{"compound": "wurtzite AlN", "system": "Tc at the Al position, charge +1, spin 1/2, about Cs symmetry, nucleus: Al with 4 N at 1.87 to 1.92 Å, 2.97 Å from the atom with the most spin, mean of 2 alike", "method": "r²SCAN on HSE06 geometries", "²⁷Al nuclear quadrupole coupling constant (NQCC) [MHz]": 4.93, "N↑ − N↓ in the atom's Voronoi cell [electrons]": 0.003}